According to TASK, a Ge vacancy near the interface of HfO$_2$/SiO$_2$ on Si$_{0.5}$Ge$_{0.5}$(001) strained in-plane to Si (1.7 Å into the Si0.5Ge0.5 from interface 1, the upper (001) face of Si0.5Ge0.5 against SiO2, at a site bonded to 4 Si) (remark: one site in one model; shallow levels aren't counted; a nearby site is lower; a lower state of another sort isn't counted; includes a wider rearrangement of the stack) has a q(E$_F$ = E$_{VBM}$), Si$_{0.5}$Ge$_{0.5}$ of 0.00 e and a stable charge state at the CBM of Si$_{0.5}$Ge$_{0.5}$ of -2 e. According to HISS, a regular Si-Si bond with added H near the interface of SiO2 on relaxed Si0.5Ge0.5(001) (0.7 Å into the Si0.5Ge0.5 from interface 2) (remark: one site in one model; shallow levels aren't counted; the passivant doesn't stay bonded at the defect) has a q(E$_F$ = E$_{VBM}$), Si$_{0.5}$Ge$_{0.5}$ of 1 e and a stable charge state at the CBM of Si$_{0.5}$Ge$_{0.5}$ of -1 e.